Calculated properties

| formula | space group | system | method | remark | result |
|---|---|---|---|---|---|
| Sn4GaSb | P6_3mc | (11-22) slab | r2SCAN+rVV10 | - | specific surface energy 0.70 J/m² |
| Rh4FeCu3O9 | R3m | - | r2SCAN+U | the magnetic order is undecided | magnetization M 0.00 μ_B/atom |
| TiMnO4 | I4_1md | - | r²SCAN | - | G-modulus 120 GPa; E-modulus 309 GPa |
| Eu2Y2Se5 | C2/c | - | r²SCAN | - | theoretical density 5.50 g/cc; decomposition energy ΔE_d (compound minus competing phases) 17 meV atom⁻¹; cohesive energy 5.06 eV/atom; electronic density of states at the Fermi level N(E_F) 0.16 per eV per atom |